Formula	Space group	System	Method	Theoretical E_gap [eV]	expt.
ScAsTe	Pnma	-	CAM-B3LYP	2.64	-
Ag2Cu7Al3	Imm2	(010) surface, 5.5 Å film	HSE06 hybrid DFT	0.00	-
GaAl2As3(10-10)	P63mc	3.5 Å film	GW (G0W0@r2SCAN)	3.88	-
V2OH2F2	C2/c	-	GGA-PBEsol	0.69	-
Ca4N2ClI	R-3m	(11-20) surface, 9.2 Å film	DFT-LDA	1.26	-
CdBr2	R-3m	sheet, 3 layers	r2SCAN+rVV10	3.61	-
HfPd4Zn5	P4/mmm	-	HSE12	0.00	-
Sr2NiH5(100)	I4mm	5.2 Å film	HSE06 hybrid DFT	0.00	-
HfTiNi2Ge2	Cm	-	DFT-LDA	0.65	-
Ti2N2S	Cmc21	-	evGW@r2SCAN	3.23	-
NbVMoSi2	Cmmm	-	LAK	0.00	-
YbNi2P2	I4/mmm	-	HISS	0.00	-
Sc5NiAg4(110)	P4/mmm	6.9 Å film	HSE06 hybrid DFT	0.00	-
Al2PBi	I-42d	-	GGA-PBEsol	0.83	-
Ni2CuIn(100)	I4/mmm	7.7 Å film	optB88-vdW	0.00	-
RhCo4(10-11)	R-3m	6.6 Å film	optB88-vdW	0.00	-
tetragonal WO3	P4/ncc	(101) surface, 6.6 Å film	HSE06 hybrid DFT	3.63	bulk WO3 (P21/c): band gap = 2.76 eV
BaYAgSe3(110)	Cmcm	8.1 Å film	HSE06 hybrid DFT	2.69	-
Pd8InSn2	Immm	-	GGA-PBEsol	0.00	-
YAlO3	Pmc21	(010) surface, 11.3 Å film	r2SCAN meta-GGA	4.29	-
SrAu3Si2	C2/m	(100) surface, 7.3 Å film	HSE06 hybrid DFT	0.00	-
TaCrAlC	-	thin film exposing the (10-10) face, about 8 Å thick (on the ordered crystal's own axes)	r2SCAN meta-GGA	0.00	-
BaNiSn	P213	(001) surface, 13.7 Å film	HSE06 hybrid DFT	0.00	-
ZrFeRhGa(110)	F-43m	8.6 Å film	PBEsol+DMFT	0.00	-